1. pair of neutral Ge and Rb atoms in vacuum, lowest electronic state found: scalar-relativistic r2SCAN energy of the second-lowest electron configuration found relative to the lowest at r = 0.3 Å 0.63 eV, energy of the second-lowest electron configuration found relative to the lowest at r = 0.4 Å 0.35 eV, energy of the second-lowest electron configuration found relative to the lowest at r = 0.45 Å 0.99 eV, energy of the second-lowest electron configuration found relative to the lowest at r = 0.5 Å 0.20 eV, energy of the second-lowest electron configuration found relative to the lowest at r = 0.6 Å 0.34 eV, energy of the second-lowest electron configuration found relative to the lowest at r = 0.7 Å 0.27 eV
2. pair of neutral Ar and Ti atoms in vacuum, lowest electronic state found: scalar-relativistic r2SCAN energy of the second-lowest electron configuration found relative to the lowest at r = 2.2 Å 0.21 eV, energy of the second-lowest electron configuration found relative to the lowest at r = 2.4 Å 0.17 eV, energy of the second-lowest electron configuration found relative to the lowest at r = 2.6 Å 0.14 eV, energy of the second-lowest electron configuration found relative to the lowest at r = 2.8 Å 0.10 eV, energy of the second-lowest electron configuration found relative to the lowest at r = 3 Å 0.08 eV
3. pair of neutral Ga and Xe atoms in vacuum, lowest electronic state found: scalar-relativistic r2SCAN energy of the second-lowest electron configuration found relative to the lowest at r = 0.3 Å 0.51 eV, energy of the second-lowest electron configuration found relative to the lowest at r = 0.5 Å 0.92 eV, energy of the second-lowest electron configuration found relative to the lowest at r = 0.6 Å 0.03 eV, energy of the second-lowest electron configuration found relative to the lowest at r = 0.7 Å 0.02 eV, energy of the second-lowest electron configuration found relative to the lowest at r = 0.8 Å 0.29 eV, energy of the second-lowest electron configuration found relative to the lowest at r = 0.9 Å 0.72 eV
4. pair of neutral Si and Lu atoms in vacuum, lowest electronic state found: scalar-relativistic r2SCAN energy of the second-lowest electron configuration found relative to the lowest at r = 2.2 Å 0.34 eV
5. pair of neutral K and Tc atoms in vacuum, lowest electronic state found: scalar-relativistic r2SCAN energy of the second-lowest electron configuration found relative to the lowest at r = 0.35 Å 0.01 eV, energy of the second-lowest electron configuration found relative to the lowest at r = 0.4 Å 0.57 eV, energy of the second-lowest electron configuration found relative to the lowest at r = 0.45 Å 0.49 eV, energy of the second-lowest electron configuration found relative to the lowest at r = 1 Å 0.20 eV, energy of the second-lowest electron configuration found relative to the lowest at r = 1.1 Å 0.63 eV, energy of the second-lowest electron configuration found relative to the lowest at r = 1.2 Å 0.56 eV
6. pair of neutral Be and Mo atoms in vacuum, lowest electronic state found: scalar-relativistic r2SCAN energy of the second-lowest electron configuration found relative to the lowest at r = 0.9 Å 0.84 eV, energy of the second-lowest electron configuration found relative to the lowest at r = 1 Å 0.88 eV, energy of the second-lowest electron configuration found relative to the lowest at r = 1.1 Å 0.94 eV, energy of the second-lowest electron configuration found relative to the lowest at r = 1.2 Å 0.47 eV, energy of the second-lowest electron configuration found relative to the lowest at r = 1.3 Å 0.12 eV, energy of the second-lowest electron configuration found relative to the lowest at r = 1.4 Å 0.33 eV
7. an isolated pair of neutral B and Ti atoms, lowest electronic state found: scalar-relativistic r2SCAN energy of the second-lowest electron configuration found relative to the lowest at r = 0.9 Å 0.14 eV, energy of the second-lowest electron configuration found relative to the lowest at r = 1 Å 0.34 eV, energy of the second-lowest electron configuration found relative to the lowest at r = 1.5 Å 0.63 eV, energy of the second-lowest electron configuration found relative to the lowest at r = 1.6 Å 0.24 eV
8. an isolated pair of neutral H and Ca atoms, lowest electronic state found: scalar-relativistic r2SCAN energy of the second-lowest electron configuration found relative to the lowest at r = 0.05 Å 0.19 eV, energy of the second-lowest electron configuration found relative to the lowest at r = 0.07 Å 0.15 eV, energy of the second-lowest electron configuration found relative to the lowest at r = 0.1 Å 0.03 eV, energy of the second-lowest electron configuration found relative to the lowest at r = 0.15 Å 0.02 eV, energy of the second-lowest electron configuration found relative to the lowest at r = 0.2 Å 0.43 eV
9. pair of neutral Ni and Pt atoms in vacuum, lowest electronic state found: scalar-relativistic r2SCAN energy of the second-lowest electron configuration found relative to the lowest at r = 1.2 Å 0.11 eV, energy of the second-lowest electron configuration found relative to the lowest at r = 1.3 Å 0.23 eV, energy of the second-lowest electron configuration found relative to the lowest at r = 1.4 Å 0.31 eV, energy of the second-lowest electron configuration found relative to the lowest at r = 1.5 Å 0.12 eV, energy of the second-lowest electron configuration found relative to the lowest at r = 1.6 Å 0.02 eV, energy of the second-lowest electron configuration found relative to the lowest at r = 1.8 Å 0.07 eV
10. pair of neutral Na and Ru atoms in vacuum, lowest electronic state found: scalar-relativistic r2SCAN energy of the second-lowest electron configuration found relative to the lowest at r = 0.2 Å 0.60 eV, energy of the second-lowest electron configuration found relative to the lowest at r = 0.5 Å 0.96 eV, energy of the second-lowest electron configuration found relative to the lowest at r = 0.6 Å 0.01 eV, energy of the second-lowest electron configuration found relative to the lowest at r = 0.7 Å 0.75 eV, energy of the second-lowest electron configuration found relative to the lowest at r = 0.8 Å 0.52 eV, energy of the second-lowest electron configuration found relative to the lowest at r = 0.9 Å 0.71 eV
11. pair of neutral Ar and Sc atoms in vacuum, lowest electronic state found: scalar-relativistic r2SCAN energy of the second-lowest electron configuration found relative to the lowest at r = 1.6 Å 0.16 eV, energy of the second-lowest electron configuration found relative to the lowest at r = 1.8 Å 0.14 eV, energy of the second-lowest electron configuration found relative to the lowest at r = 2 Å 0.17 eV, energy of the second-lowest electron configuration found relative to the lowest at r = 2.2 Å 0.04 eV, energy of the second-lowest electron configuration found relative to the lowest at r = 2.4 Å 0.01 eV, energy of the second-lowest electron configuration found relative to the lowest at r = 2.6 Å 0.05 eV
12. pair of neutral Cd and Ba atoms in vacuum, lowest electronic state found: scalar-relativistic r2SCAN energy of the second-lowest electron configuration found relative to the lowest at r = 0.35 Å 0.92 eV, energy of the second-lowest electron configuration found relative to the lowest at r = 0.4 Å 0.99 eV, energy of the second-lowest electron configuration found relative to the lowest at r = 0.5 Å 0.80 eV, energy of the second-lowest electron configuration found relative to the lowest at r = 0.6 Å 0.68 eV, energy of the second-lowest electron configuration found relative to the lowest at r = 0.7 Å 0.30 eV, energy of the second-lowest electron configuration found relative to the lowest at r = 0.8 Å 0.26 eV
13. pair of neutral F and Y atoms in vacuum, lowest electronic state found: scalar-relativistic r2SCAN energy of the second-lowest electron configuration found relative to the lowest at r = 0.6 Å 0.82 eV, energy of the second-lowest electron configuration found relative to the lowest at r = 0.7 Å 0.70 eV, energy of the second-lowest electron configuration found relative to the lowest at r = 0.8 Å 0.18 eV, energy of the second-lowest electron configuration found relative to the lowest at r = 0.9 Å 0.83 eV, energy of the second-lowest electron configuration found relative to the lowest at r = 1 Å 0.41 eV, energy of the second-lowest electron configuration found relative to the lowest at r = 1.1 Å 0.04 eV
14. pair of neutral Al and Sn atoms in vacuum, lowest electronic state found: scalar-relativistic r2SCAN energy of the second-lowest electron configuration found relative to the lowest at r = 0.3 Å 0.60 eV, energy of the second-lowest electron configuration found relative to the lowest at r = 0.45 Å 0.37 eV, energy of the second-lowest electron configuration found relative to the lowest at r = 0.5 Å 0.33 eV, energy of the second-lowest electron configuration found relative to the lowest at r = 0.6 Å 0.72 eV, energy of the second-lowest electron configuration found relative to the lowest at r = 0.9 Å 0.52 eV, energy of the second-lowest electron configuration found relative to the lowest at r = 1 Å 0.03 eV
15. pair of neutral Si and Ta atoms in vacuum, lowest electronic state found: scalar-relativistic r2SCAN energy of the second-lowest electron configuration found relative to the lowest at r = 1.3 Å 0.23 eV, energy of the second-lowest electron configuration found relative to the lowest at r = 1.4 Å 0.08 eV, energy of the second-lowest electron configuration found relative to the lowest at r = 1.6 Å 0.15 eV, energy of the second-lowest electron configuration found relative to the lowest at r = 1.8 Å 0.05 eV, energy of the second-lowest electron configuration found relative to the lowest at r = 2 Å 0.06 eV, energy of the second-lowest electron configuration found relative to the lowest at r = 2.2 Å 0.05 eV
16. pair of neutral Pd and Re atoms in vacuum, lowest electronic state found: scalar-relativistic r2SCAN energy of the second-lowest electron configuration found relative to the lowest at r = 0.4 Å 0.29 eV, energy of the second-lowest electron configuration found relative to the lowest at r = 0.45 Å 0.66 eV, energy of the second-lowest electron configuration found relative to the lowest at r = 0.5 Å 0.61 eV, energy of the second-lowest electron configuration found relative to the lowest at r = 0.6 Å 0.39 eV, energy of the second-lowest electron configuration found relative to the lowest at r = 0.7 Å 0.13 eV, energy of the second-lowest electron configuration found relative to the lowest at r = 0.8 Å 0.16 eV
17. pair of neutral Co and Rh atoms in vacuum, lowest electronic state found: scalar-relativistic r2SCAN energy of the second-lowest electron configuration found relative to the lowest at r = 0.8 Å 0.83 eV, energy of the second-lowest electron configuration found relative to the lowest at r = 0.9 Å 0.75 eV, energy of the second-lowest electron configuration found relative to the lowest at r = 1 Å 0.59 eV, energy of the second-lowest electron configuration found relative to the lowest at r = 1.1 Å 0.47 eV, energy of the second-lowest electron configuration found relative to the lowest at r = 1.2 Å 0.43 eV, energy of the second-lowest electron configuration found relative to the lowest at r = 1.3 Å 0.55 eV
18. an isolated pair of neutral C and Kr atoms, lowest electronic state found: scalar-relativistic r2SCAN energy of the second-lowest electron configuration found relative to the lowest at r = 0.4 Å 0.10 eV, energy of the second-lowest electron configuration found relative to the lowest at r = 0.45 Å 0.12 eV, energy of the second-lowest electron configuration found relative to the lowest at r = 0.5 Å 0.02 eV, energy of the second-lowest electron configuration found relative to the lowest at r = 0.6 Å 0.70 eV, energy of the second-lowest electron configuration found relative to the lowest at r = 0.7 Å 0.82 eV, energy of the second-lowest electron configuration found relative to the lowest at r = 2.4 Å 1 eV
19. pair of neutral Y and Hf atoms in vacuum, lowest electronic state found: scalar-relativistic r2SCAN energy of the second-lowest electron configuration found relative to the lowest at r = 0.35 Å 0.48 eV, energy of the second-lowest electron configuration found relative to the lowest at r = 0.45 Å 0.82 eV, energy of the second-lowest electron configuration found relative to the lowest at r = 0.5 Å 0.97 eV, energy of the second-lowest electron configuration found relative to the lowest at r = 0.6 Å 0.61 eV, energy of the second-lowest electron configuration found relative to the lowest at r = 0.7 Å 0.99 eV, energy of the second-lowest electron configuration found relative to the lowest at r = 0.8 Å 0.72 eV
20. an isolated pair of neutral Se and Rh atoms, lowest electronic state found: scalar-relativistic r2SCAN energy of the second-lowest electron configuration found relative to the lowest at r = 1.2 Å 0.64 eV, energy of the second-lowest electron configuration found relative to the lowest at r = 1.3 Å 0.23 eV, energy of the second-lowest electron configuration found relative to the lowest at r = 1.4 Å 0.01 eV, energy of the second-lowest electron configuration found relative to the lowest at r = 1.5 Å 0.05 eV, energy of the second-lowest electron configuration found relative to the lowest at r = 1.8 Å 0.23 eV, energy of the second-lowest electron configuration found relative to the lowest at r = 2 Å 0.16 eV
21. an isolated pair of neutral Ge and Cs atoms, lowest electronic state found: scalar-relativistic r2SCAN energy of the second-lowest electron configuration found relative to the lowest at r = 0.3 Å 0.33 eV, energy of the second-lowest electron configuration found relative to the lowest at r = 0.35 Å 1 eV, energy of the second-lowest electron configuration found relative to the lowest at r = 0.4 Å 0.42 eV, energy of the second-lowest electron configuration found relative to the lowest at r = 0.45 Å 0.98 eV, energy of the second-lowest electron configuration found relative to the lowest at r = 0.5 Å 0.06 eV, energy of the second-lowest electron configuration found relative to the lowest at r = 0.6 Å 0.62 eV
22. pair of neutral Te and Re atoms in vacuum, lowest electronic state found: scalar-relativistic r2SCAN energy of the second-lowest electron configuration found relative to the lowest at r = 0.4 Å 0.78 eV, energy of the second-lowest electron configuration found relative to the lowest at r = 0.45 Å 0.72 eV, energy of the second-lowest electron configuration found relative to the lowest at r = 0.5 Å 0.84 eV, energy of the second-lowest electron configuration found relative to the lowest at r = 0.9 Å 0.59 eV, energy of the second-lowest electron configuration found relative to the lowest at r = 1 Å 0.40 eV, energy of the second-lowest electron configuration found relative to the lowest at r = 1.1 Å 0.73 eV
23. pair of neutral O and Cu atoms in vacuum, lowest electronic state found: scalar-relativistic r2SCAN energy of the second-lowest electron configuration found relative to the lowest at r = 1.1 Å 0.12 eV, energy of the second-lowest electron configuration found relative to the lowest at r = 1.2 Å 0.35 eV, energy of the second-lowest electron configuration found relative to the lowest at r = 1.3 Å 0.54 eV, energy of the second-lowest electron configuration found relative to the lowest at r = 1.4 Å 0.71 eV, energy of the second-lowest electron configuration found relative to the lowest at r = 1.5 Å 0.86 eV
24. pair of neutral N and Rb atoms in vacuum, lowest electronic state found: scalar-relativistic r2SCAN energy of the second-lowest electron configuration found relative to the lowest at r = 0.15 Å 0.14 eV, energy of the second-lowest electron configuration found relative to the lowest at r = 0.2 Å 0.65 eV, energy of the second-lowest electron configuration found relative to the lowest at r = 0.3 Å 0.57 eV, energy of the second-lowest electron configuration found relative to the lowest at r = 0.35 Å 0.10 eV, energy of the second-lowest electron configuration found relative to the lowest at r = 0.5 Å 0.67 eV, energy of the second-lowest electron configuration found relative to the lowest at r = 1.8 Å 0.19 eV
25. pair of neutral Al and I atoms in vacuum, lowest electronic state found: scalar-relativistic r2SCAN energy of the second-lowest electron configuration found relative to the lowest at r = 0.4 Å 0.04 eV, energy of the second-lowest electron configuration found relative to the lowest at r = 0.5 Å 0.05 eV, energy of the second-lowest electron configuration found relative to the lowest at r = 0.6 Å 0.84 eV, energy of the second-lowest electron configuration found relative to the lowest at r = 0.7 Å 0.87 eV, energy of the second-lowest electron configuration found relative to the lowest at r = 0.8 Å 0.47 eV, energy of the second-lowest electron configuration found relative to the lowest at r = 0.9 Å 0.49 eV
26. an isolated pair of neutral S and Kr atoms, lowest electronic state found: scalar-relativistic r2SCAN energy of the second-lowest electron configuration found relative to the lowest at r = 3 Å 0.33 eV, energy of the second-lowest electron configuration found relative to the lowest at r = 3.25 Å 0.16 eV
27. an isolated pair of neutral Na and Ba atoms, lowest electronic state found: scalar-relativistic r2SCAN energy of the second-lowest electron configuration found relative to the lowest at r = 0.5 Å 0.15 eV, energy of the second-lowest electron configuration found relative to the lowest at r = 0.6 Å 0.38 eV, energy of the second-lowest electron configuration found relative to the lowest at r = 0.7 Å 0.06 eV, energy of the second-lowest electron configuration found relative to the lowest at r = 0.8 Å 0.01 eV, energy of the second-lowest electron configuration found relative to the lowest at r = 0.9 Å 0.07 eV, energy of the second-lowest electron configuration found relative to the lowest at r = 1 Å 0.04 eV
28. an isolated pair of neutral Nb and I atoms, lowest electronic state found: scalar-relativistic r2SCAN energy of the second-lowest electron configuration found relative to the lowest at r = 2.4 Å 0.25 eV
29. an isolated pair of neutral Sr and Tl atoms, lowest electronic state found: scalar-relativistic r2SCAN energy of the second-lowest electron configuration found relative to the lowest at r = 1.6 Å 0.17 eV, energy of the second-lowest electron configuration found relative to the lowest at r = 1.8 Å 0.42 eV, energy of the second-lowest electron configuration found relative to the lowest at r = 2 Å 0.68 eV, energy of the second-lowest electron configuration found relative to the lowest at r = 2.2 Å 0.97 eV, energy of the second-lowest electron configuration found relative to the lowest at r = 2.4 Å 0.84 eV, energy of the second-lowest electron configuration found relative to the lowest at r = 2.6 Å 0.47 eV
30. pair of neutral Mn and Co atoms in vacuum, lowest electronic state found: scalar-relativistic r2SCAN energy of the second-lowest electron configuration found relative to the lowest at r = 1.3 Å 0.09 eV, energy of the second-lowest electron configuration found relative to the lowest at r = 1.4 Å 0.38 eV, energy of the second-lowest electron configuration found relative to the lowest at r = 1.5 Å 0.45 eV, energy of the second-lowest electron configuration found relative to the lowest at r = 1.6 Å 0.39 eV, energy of the second-lowest electron configuration found relative to the lowest at r = 1.8 Å 0.59 eV, energy of the second-lowest electron configuration found relative to the lowest at r = 2 Å 0.17 eV
31. an isolated pair of neutral Fe and Sr atoms, lowest electronic state found: scalar-relativistic r2SCAN energy of the second-lowest electron configuration found relative to the lowest at r = 0.3 Å 0.99 eV, energy of the second-lowest electron configuration found relative to the lowest at r = 0.35 Å 0.48 eV, energy of the second-lowest electron configuration found relative to the lowest at r = 0.45 Å 0.34 eV, energy of the second-lowest electron configuration found relative to the lowest at r = 0.5 Å 0.31 eV, energy of the second-lowest electron configuration found relative to the lowest at r = 0.6 Å 0.55 eV, energy of the second-lowest electron configuration found relative to the lowest at r = 0.7 Å 0.04 eV
32. an isolated pair of neutral Ir atoms, lowest electronic state found: scalar-relativistic r2SCAN energy of the second-lowest electron configuration found relative to the lowest at r = 1.1 Å 0.19 eV, energy of the second-lowest electron configuration found relative to the lowest at r = 1.2 Å 0.26 eV, energy of the second-lowest electron configuration found relative to the lowest at r = 1.3 Å 0.71 eV, energy of the second-lowest electron configuration found relative to the lowest at r = 1.5 Å 0.85 eV, energy of the second-lowest electron configuration found relative to the lowest at r = 1.6 Å 0.40 eV, energy of the second-lowest electron configuration found relative to the lowest at r = 1.8 Å 0.02 eV